Computed values

ZnCd3Te4 (Amm2) | bond-order (force field) | excess enthalpy over a mechanical mixture of P42/mnm ZnTe and P42/mnm CdTe: 16.03 meV atom⁻¹